Simulation summary

rhombohedral AuAg3TeSe (space group R3) by HSE06 => theoretical electronic band gap 1.00 eV
Cu3BiS4 (space group I-42m) by LDA => theoretical electronic band gap 0.00 eV
AgNiGaAl (space group P4mm) by PBEsol+DMFT => theoretical electronic band gap 0.00 eV
monoclinic ordered BeZn1.5Cd0.5SeTe2 (space group C2) by PBEsol => theoretical electronic band gap 1.26 eV
orthorhombic Sn2SiC3 (space group Imm2) by r2SCAN => theoretical electronic band gap 1.46 eV
tetragonal Si3GeSn2 (space group I-4m2) by B3LYP => theoretical electronic band gap 1.26 eV
trigonal Pd3Si2 (space group P-3m1) by HSE06 => theoretical electronic band gap 0.00 eV
rhombohedral GeSbS3 (space group R-3), on the lattice of GeSbSe3 by HSEsol => theoretical electronic band gap 0.98 eV